Computed values

formula & space group & case & theory & remark & result \\
\hline
orthorhombic Pd$_2$B & #58 & axis convention c < a < b & r2SCAN + Boltzmann transport with electron-phonon scattering & this method missed its lab check on Hall coefficients for a constant mean free path; so anisotropic that a polycrystal's value can lie far from the mean & ordinary R$_H$ at 295 K (H ∥ a, low-field limit, negative if electron-like) 1.49 ×10⁻¹⁰ m³/C; ordinary low-field Hall coefficient R$_H$ for B ∥ b at 295 K (negative for electrons) -0.556 ×10⁻¹⁰ m³/C; ordinary Hall coefficient R$_0$ in the low-field limit (T = 295 K, H ∥ c, negative for electrons) 0.875 ×10⁻¹⁰ m³/C; ordinary R$_H$ at 295 K (low-field limit, directional average, negative if electron-like) 0.603 ×10⁻¹⁰ m³/C; lattice-scattering-limited Hall mobility at 295 K based on averages over directions 5.5 cm²/(V s) \\
gaseous TaH2 & - & name: tantalum dihydride & binary-encounter-Bethe (BEB) theory on Hartree-Fock orbitals with an ωB97M-V threshold & not checked against measurements; Hartree-Fock's electronic state may differ from DFT's; a ground state's spin is unsure & k$_{ion}$ (Maxwellian electrons, k$_{BT}$ = 2 eV) 7.2e-16 m³/s; k$_{ion}$ (Maxwellian electrons, k$_{BT}$ = 3 eV) 4e-15 m³/s; k$_{ion}$ (Maxwellian electrons, k$_{BT}$ = 5 eV) 1.9e-14 m³/s; k$_{ion}$ (Maxwellian electrons, k$_{BT}$ = 10 eV) 7.2e-14 m³/s \\
Si3N4 & P63/m & β-Si3N4-type structure, in shear on (01-10) along [0001], other stresses relaxed & r2SCAN & - & normal strain ε$_n$ across the shear plane at γ = 21% -0.5 %; normal strain ε$_n$ across the shear plane at γ = 23.1% -0.6 %; normal strain ε$_n$ across the shear plane at γ = 23.8% -0.7 %; normal strain ε$_n$ across the shear plane at γ = 24.5% -0.7 %; normal strain ε$_n$ across the shear plane at γ = 24.9% -0.7 % \\
hydroxylated m-ZrO$_2$($\bar{1}$11) with 4.5 bridging OH/nm² & - & reaction O-H* + Ru(EtCp)(NC4H4) → O-Ru(NC4H4)* + EtCpH (Ru(EtCp)(NC4H4) = (ethylcyclopentadienyl)(pyrrolyl)ruthenium), at a gas pressure of 10 Pa, in a 1.33 nm² simulation cell & transition-state theory on ωB97M-V//r2SCAN+rVV10 & r2SCAN+rVV10 missed its lab check on sticking probabilities; a higher saddle may lie on the way; with estimated vibrations & log10 of the forward rate constant from the adsorbed state (s⁻¹) at 250 °C -10.1 \\
low-density a-InGaZnO$_4$ (ρ = 5.24 g/cm³) & - & O atom (bonded to 1 In and 2 Ga; 2.74 Å from the defect) at an O vacancy holding one H (charge +1; as H on metal; the missing O was bonded to 2 Ga and 1 Zn; nearest metals Ga at 1.8 Å, Zn at 2.0 Å, Ga at 2.7 Å, Zn at 3.1 Å and Zn at 3.6 Å) & LAK on r2SCAN geometries & such values missed their lab check; a learned potential made the glass & ¹⁷O quadrupolar coupling constant C_Q 4.74 MHz \\
amorphous Ga$_2$O$_3$ (a-Ga$_2$O$_3$) & - & O atom (bonded to 3 Ga; 3.12 Å from the defect) at interstitial H (charge -1; as H on metal; nearest metals Ga at 1.5 Å, Ga at 3.0 Å, Ga at 3.1 Å, Ga at 3.1 Å and Ga at 3.2 Å) & r2SCAN & such values missed their lab check; a learned potential made the glass; usually not the lowest form at this charge & ¹⁷O quadrupolar coupling constant C_Q 5.76 MHz; quadrupolar asymmetry parameter η$_Q$ 0.51 \\
polar orthorhombic (Pca21) HfO$_2$ with Si on 6.25% of the cation sites & - & (001) film with ε$_{xx}$ = ε$_{yy}$ = -3% in the film plane, one quasirandom Hf$_{30}$Si$_2$O$_{64}$ supercell, monodomain, index 1 for the long axis, index 3 for the polarization direction relative to fluorite & r2SCAN & not checked against measurements & stress-form piezoelectric constant (e31) -0.92 C/m²; stress-form piezoelectric constant (e32) -1.60 C/m²; stress-form piezoelectric constant (e15) 0.00 C/m²; stress-form piezoelectric constant (e24) 0.84 C/m² \\
gaseous Mo(SiCl3)Cl3 & - & - & r2SCAN-D4//ωB97X-D3(BJ) & the singlet is spin-contaminated, so the true gap may be twice this & singlet–triplet gap (E$_S$ − E$_T$) 36.9 kJ mol⁻¹ \\
gas-phase reaction Co(mmp)2 → Co(mmp) + mmp & - & mmp: 1-methoxy-2-methyl-2-propoxo & a collision-limit estimate on ωB97M(2)//PBE0-D3(BJ) & not checked against measurements; a ground state's spin is unsure & upper limit of log10 k∞ (k∞ in s⁻¹) at 200 °C -28.2; upper limit of log10 k∞ (k∞ in s⁻¹) at 300 °C -19.6; upper limit of log10 k∞ (k∞ in s⁻¹) at 400 °C -13.5 \\
α-quartz SiO2 & P3221 & Ir on Si's site, in its lowest form at each charge & HSE06 & not checked against measurements & trace of the relaxation volume tensor for q = -1, E$_F$ at the VBM 11.1 Å³; relaxation volume at charge -1, Fermi level at the bottom of the conduction band -5.7 Å³ \\
4H-carborundum & #186 & substitutional F impurity at the C site complexed with an O interstitial, lowest formation energy configuration for each q & DD-r2SCAN & not checked against measurements & lowest eigenvalue of the elastic dipole tensor in charge state 0 (positive for lattice expansion) 9.6 eV; median of the three elastic dipole tensor eigenvalues for the defect with charge 0 (positive when the crystal tends to expand) 13.0 eV; maximum eigenvalue of the elastic dipole tensor P$_{ij}$ for q = 0 (positive = expansive) 24.2 eV \\
an isolated pair of neutral H and Ar atoms & - & lowest electronic state found, head-on collision, by centre-of-mass energy & scalar-relativistic CCSD(T) & not checked against measurements & closest-approach distance at 1000 eV 0.1261 Å; closest-approach distance at 3000 eV 0.0591 Å \\
free-standing 2H-MoSe$_2$ monolayer with an adsorbed Sn atom & - & - & HSE06 & not checked against measurements & neutral defect formation energy (α-tin reference) 2.43 eV \\
Cl-covered Si$_{0.5}$Ge$_{0.5}$(100)-(2×1) in which both atoms of every dimer carry one Cl each & - & reaction SiH4 → SiH3* + H* (opening one of the surface's Si-Ge bonds), at a gas pressure of 10 Pa, in a 1.22 nm² simulation cell & transition-state theory on rev-vdW-DF2//r2SCAN+rVV10 & this method missed its lab check on sticking probabilities; one random arrangement of the alloy; the product can fall back, so it assumes a further step that takes 1 s; with estimated vibrations & log10 of the net rate per site in s⁻¹ at 150 °C, ignoring competing reactions -19.3; log10 of the net rate per site in s⁻¹ at 250 °C, ignoring competing reactions -16.6; log10 of the net rate per site in s⁻¹ at 350 °C, ignoring competing reactions -15.9; log10 of the net rate per site in s⁻¹ at 450 °C, ignoring competing reactions -15.3 \\
reaction cyclo[C(CHC)CHCHCHCH]* → CHCHCHC(CH)CHC* on Ru(0001) precovered with 2.0 CN per nm² & - & cell cross-section 1.02 nm^2 & rev-vdW-DF2 & - & C–C separation in the transition state of the bond undergoing scission 2.01 Å; magnitude of the imaginary vibrational wavenumber at the saddle point, slab kept rigid 423 cm⁻¹; net adsorbate charge at the transition state from Bader analysis -0.99 e; E$_{ZPE}$(TS) − E$_{ZPE}$(IS) -0.08 eV \\
the gas-phase reaction [GeMe2]2 → 2 GeMe2 & - & - & ωB97M-V//PBE0-D3(BJ) & not checked against measurements; unsure, as CCSD(T) disagrees; a structure keeps a stray imaginary mode & ΔH$_{diss}$(298 K) 127.9 kJ mol⁻¹; reaction Gibbs energy, Δ$_r$G, at T = 298 K and p = 1 bar 76 kJ mol⁻¹; reaction Gibbs energy, Δ$_r$G, at T = 500 K and p = 1 bar 41 kJ mol⁻¹; reaction Gibbs energy, Δ$_r$G, at T = 700 K and p = 1 bar 7 kJ mol⁻¹ \\
gas-phase dissociative ionization e⁻ + IrMeCl → IrMe⁺ + Cl + 2 e⁻ & - & - & r2SCAN-D4//ωB97X-D3(BJ) & not checked against measurements; a ground state's spin is unsure & thermochemical threshold at 0 K 11.76 eV \\
argutite (germanium oxide) & - & substitutional Si impurity at the Ge site complexed with a Ge vacancy, lowest formation energy configuration for each q & DD-r2SCAN & not checked against measurements & trace of the relaxation volume tensor for q = -2, E$_F$ at the VBM 2.4 Å³; relaxation volume at charge -2, Fermi level at the bottom of the conduction band -14.3 Å³ \\
gas-phase reaction CH3CH(CH3)NH2 → CH3CHNH2 + CH3 & - & - & a collision-limit estimate on PBE0-D3(BJ) with Lindemann falloff & not checked against measurements & log10 of an upper bound on the rate constant in s⁻¹ at 300 °C, in 100 Pa of N$_2$ -10.6 \\
H at the Ir(111)/TaN(0001) coincidence interface with N-terminated WC-type TaN & - & ground-state solute site, one solute per 1.02 nm² of interface, lattice-matched at 16:13 surface cells with a 13.9° twist, TaN strained by 2.7% and 2.7% & r2SCAN & an idealized interface, with no sites tried inside the TaN & shortest H–Ir interatomic distance involving the solute 1.68 Å; Bader charge of the H solute -0.07 e; atomic volume of the H solute (Voronoi) 14.7 Å³ \\
amorphous HfO2 with 6.7 F per nm² & - & surface O atom (bonded to 3 Hf; 2.7 Å below the surface's top heavy atom; one of 12 alike) & HSE06 ΔSCF on r2SCAN+rVV10 geometries & its lab check passed, but had no case like this; one small patch, and a learned potential made the glass; the surface is metastable, as it has a lower form & binding energy E$_b$ of the oxygen 1s level with respect to the vacuum level on a scale anchored to one measured peak 535.74 eV; XPS chemical shift of O 1s from the substrate component 0.12 eV \\
zinc-blende GaAs & F-43m & vacancy of As, charge +1, atom: Ga with 3 As at 2.40 Å, 2.9 Å from the defect & PBEsol ΔSCF on r2SCAN geometries & such values missed their lab check, which had only other elements; one k-point can split like atoms by about 0.3 eV & change in gallium 2p binding energy from its perfect-crystal value 0.62 eV \\
reactant complex of the gas-phase reaction Si(CH3)3(NHSi(CH3)3) + Si(OH)2(OSiH3)2 → Si(CH3)3(OSi(OH)(OSiH3)2) + Si(CH3)3(NH2) & - & singlet; second reactant: a molecular model of a geminal silanol; surface modeled: silica & r2SCAN-D4//ωB97X-D3(BJ) & not checked against measurements & 298 K enthalpy referenced to the isolated reactants -43.6 kJ mol⁻¹ \\
the transition state in the aqueous cleavage of the Si-Cl bond of Si(OH)3-Cl by OH⁻ & - & 3 further explicit waters, etchant at 1 mol/L, direct path with no adduct; at this point: Si-O forms, Si-Cl breaks and 2 H transfers & ωB97M-V/SMD//B3LYP-D4 & - & Si-Cl WBO (bond to leaving group) 0.58; IAO-derived charge of the silicon center 1.74 e; IAO charge q(Cl) of the leaving atom -0.55 e; Si-O Wiberg bond order (forming bond) 0.24 \\